First-principles data

Within r2SCAN+rVV10, a single Nb adatom on Ag(100) is found to have a distance to the nearest Ag atom (at the easiest hop's saddle) of 2.69 Å, a height above the clean surface's outermost atom (at the easiest hop's saddle) of 2.06 Å, a Bader charge (at the easiest hop's saddle) of 0.50 e and a magnitude of its Hirshfeld spin moment (at the easiest hop's saddle) of 3.58 μB.